At the DFT (PBEsol) level, TaNb3BC3 (Cm) shows a bulk modulus of 295 GPa. At the PET-OMAD-S (machine-learned potential) level, K2MgHfTe4 (I-42m) shows a bulk modulus of 19 GPa. According to DFT (PBEsol), Zr2V3Ir (R-3m) has a bulk modulus of 191 GPa. At the PET-OMAD-S (machine-learned potential) level, Nb4N3 (Cmmm) shows a bulk modulus of 283 GPa. At the PET-OMAD-S (machine-learned potential) level, NiAl3 (Pmmm) shows a bulk modulus of 116 GPa. According to DFT (PBEsol), Rb2Zn2AsSb (P-6m2) has a bulk modulus of 30 GPa.